DFT results

* hexagonal SiC in P6<sub>3</sub>mc, #186, Si vacancy at the threading edge (a-type) dislocation, 4H polytype, b = 1/3⟨11-20⟩, line direction [0001], slip plane (1-100), lowest-energy core found, defect spacing 10.1 Å along the line: DFT-r2SCAN (remark: not checked against measurements; a neighbour fills the vacancy at the core or in the bulk) ε(+1/0) − E<sub>VBM</sub>,bulk at the core 0.83 eV, +2/+1 charge-state transition energy in the bulk crystal, away from the dislocation, referenced to the bulk valence band edge 0.89 eV, +1/-1 charge-state transition energy in the bulk crystal, away from the dislocation, referenced to the bulk valence band edge 1.43 eV, -1/-2 charge-state transition energy in the bulk crystal, away from the dislocation, referenced to the bulk valence band edge 2.07 eV, -2/-3 charge-state transition energy in the bulk crystal, away from the dislocation, referenced to the bulk valence band edge 2.36 eV